Computed values

At the r2SCAN+rVV10 level, the Wulff shape of non-polar orthorhombic (Pbcn) HfO2 (bare, built from the faces (001), (010), (011), (100), (101), (110), (111)) (remark: not checked against measurements) shows an area share of the (101) faces of 4 %.
At the RPBE on rescaled r2SCAN geometries level, a free-standing 0.44 nm diameter [010] nanowire of TiSi2 (Fddd) (with a the shortest axis and c the longest, 9 atoms per repeat, as Ti3Si6) (remark: this method missed its lab check on elements' work functions; partly reconstructed from the ideal cut; counted from a Fermi level inside its gap) shows a work function of 4.26 eV.